{"compound": "cadmium mercury zinc sulfide (Cd2HgZnS4)", "space_group": "Pm, no. 6", "method": "DD-r²SCANH", "computed widest band gap in the vicinity of the Fermi level [eV]": 2.157, "computed energy of the lowest unoccupied state relative to the highest occupied state [eV]": 2.157}
{"compound": "SnGe2Si5", "space_group": "I-42m, no. 121", "system": "neutral point defect Si_Ge, cell size N_atoms = 32", "method": "MVS", "computed widest band gap in the vicinity of the Fermi level [eV]": 0.869, "computed energy of the lowest unoccupied state relative to the highest occupied state [eV]": 0.869}
{"compound": "BaHOI", "space_group": "Pnma", "system": "Rb substituting for Ba, 1 in 8", "method": "r²SCAN", "computed widest band gap in the vicinity of the Fermi level [eV]": 4.651, "computed energy of the lowest unoccupied state relative to the highest occupied state [eV]": 0.000}
{"compound": "Al5InN5P", "space_group": "Cm, no. 8", "method": "HSE", "computed widest band gap in the vicinity of the Fermi level [eV]": 0.827, "computed energy of the lowest unoccupied state relative to the highest occupied state [eV]": 0.827}
{"compound": "InGaAl6N8", "space_group": "P3m1", "system": "Si substituting for Al (site 5 of 6), 16.7% Si", "method": "DSH", "remark": "doubtful", "computed widest band gap in the vicinity of the Fermi level [eV]": 1.019, "M_tot per cell [μ_B]": 0.360, "largest single-site spin moment (m_max) [μ_B]": 0.074}
{"compound": "InGa5P3As3", "space_group": "Pmm2", "system": "neutral As-on-Ga antisite (next to 4 As), 24-atom cell", "method": "HSE", "computed widest band gap in the vicinity of the Fermi level [eV]": 0.443, "computed energy of the lowest unoccupied state relative to the highest occupied state [eV]": 0.443}
{"compound": "thallium gallium oxide (TlGaO2)", "space_group": "C2/m, no. 12", "method": "r²SCAN+rVV10+SOC", "remark": "doubtful: it relaxed to a cell whose proportions differ from the given one's by over 8%", "computed widest band gap in the vicinity of the Fermi level [eV]": 1.503, "computed energy of the lowest unoccupied state relative to the highest occupied state [eV]": 1.503}
{"compound": "Na3PoF", "space_group": "Pm-3m", "method": "HSE", "computed widest band gap in the vicinity of the Fermi level [eV]": 2.185, "computed energy of the lowest unoccupied state relative to the highest occupied state [eV]": 2.185}
{"compound": "indium aluminum phosphide (InAl3P4)", "space_group": "Pm, no. 6", "method": "DD-RSH-CAM", "computed widest band gap in the vicinity of the Fermi level [eV]": 2.394, "computed energy of the lowest unoccupied state relative to the highest occupied state [eV]": 2.394}
{"compound": "GaAgSeTe", "space_group": "I2_12_12_1, no. 24", "system": "point defect As_Te, 1-in-8 replacement", "method": "GGA-PBEsol", "computed widest band gap in the vicinity of the Fermi level [eV]": 0.206, "computed energy of the lowest unoccupied state relative to the highest occupied state [eV]": 0.000}
{"compound": "sodium thallium sulfide (NaTlS3)", "space_group": "Cm, no. 8", "system": "neutral point defect S_Tl, cell size N_atoms = 30", "method": "vdW-DF-cx", "computed widest band gap in the vicinity of the Fermi level [eV]": 0.937, "computed energy of the lowest unoccupied state relative to the highest occupied state [eV]": 0.000}
{"compound": "sodium silver indium telluride (NaAgIn2Te4)", "space_group": "I-4, no. 82", "method": "DSH", "computed widest band gap in the vicinity of the Fermi level [eV]": 1.821, "computed energy of the lowest unoccupied state relative to the highest occupied state [eV]": 1.821}
{"compound": "cesium gold manganese bromide (Cs2AuMnBr6)", "space_group": "I4/mmm, no. 139", "system": "neutral point defect Cs_i, cell size N_atoms = 30", "method": "LDA", "remark": "doubtful", "computed widest band gap in the vicinity of the Fermi level [eV]": 0.283}
{"compound": "potassium gold hydride (KAuH3)", "space_group": "I4/mmm, no. 139", "system": "point defect Sr_K, 1-in-8 replacement", "method": "HSE", "computed widest band gap in the vicinity of the Fermi level [eV]": 1.761, "computed energy of the lowest unoccupied state relative to the highest occupied state [eV]": 0.000}
{"compound": "Tl2MgSiSe4", "space_group": "I-42m, no. 121", "system": "point defect Bi_Se, 1-in-16 replacement", "method": "HLE17", "computed widest band gap in the vicinity of the Fermi level [eV]": 0.399, "computed energy of the lowest unoccupied state relative to the highest occupied state [eV]": 0.399}
{"compound": "CdZn7Te8", "space_group": "P3m1", "system": "neutral Te vacancy (site 4 of 8), 48-atom cell", "method": "r²SCAN+D3(BJ)", "computed widest band gap in the vicinity of the Fermi level [eV]": 1.541, "computed energy of the lowest unoccupied state relative to the highest occupied state [eV]": 1.541}
{"compound": "γ-Ge3N4", "space_group": "Fd-3m", "system": "Re substituting for Ge (6-fold site), 1 in 12", "method": "DD-r²SCANH", "computed widest band gap in the vicinity of the Fermi level [eV]": 1.802, "computed energy of the lowest unoccupied state relative to the highest occupied state [eV]": 1.802, "M_tot per cell [μ_B]": 3, "largest single-site spin moment (m_max) [μ_B]": 1.754}
{"compound": "Be2SSe", "space_group": "P-4m2, no. 115", "system": "point defect P_S, 1-in-16 replacement", "method": "HSE", "computed widest band gap in the vicinity of the Fermi level [eV]": 2.261, "computed energy of the lowest unoccupied state relative to the highest occupied state [eV]": 0.766, "M_tot per cell [μ_B]": 1, "largest single-site spin moment (m_max) [μ_B]": 0.312}
{"compound": "ZrP2O6F2", "system": "nanosheet", "method": "HSE", "computed widest band gap in the vicinity of the Fermi level [eV]": 6.102, "computed energy of the lowest unoccupied state relative to the highest occupied state [eV]": 6.102}
{"compound": "francium beryllium selenide (Fr2BeSe2)", "space_group": "Ibam, no. 72", "method": "r²SCAN+D3(BJ)", "computed widest band gap in the vicinity of the Fermi level [eV]": 2.547, "computed energy of the lowest unoccupied state relative to the highest occupied state [eV]": 2.547}
{"compound": "ZnWO4", "space_group": "P2/c", "system": "Se substituting for Zn, 1 in 4", "method": "HSEsol", "computed widest band gap in the vicinity of the Fermi level [eV]": 2.259, "computed energy of the lowest unoccupied state relative to the highest occupied state [eV]": 2.259}
{"compound": "calcium chromium niobium oxide (Ca2CrNbO6)", "space_group": "P2_1/c, no. 14", "system": "neutral point defect V_Cr, cell size N_atoms = 40", "method": "HSE", "remark": "not the ground state", "computed widest band gap in the vicinity of the Fermi level [eV]": 1.915, "computed energy of the lowest unoccupied state relative to the highest occupied state [eV]": 1.915, "M_tot per cell [μ_B]": 6, "largest single-site spin moment (m_max) [μ_B]": 1.794}
{"compound": "RhTe6Cl3", "space_group": "R-3c, no. 167", "method": "RS-DDH", "computed widest band gap in the vicinity of the Fermi level [eV]": 1.721, "computed energy of the lowest unoccupied state relative to the highest occupied state [eV]": 1.721}
{"compound": "Ba2ScAsO6", "space_group": "Fm-3m", "system": "P substituting for As, 1 in 4", "method": "HSE", "computed widest band gap in the vicinity of the Fermi level [eV]": 4.430, "computed energy of the lowest unoccupied state relative to the highest occupied state [eV]": 4.430}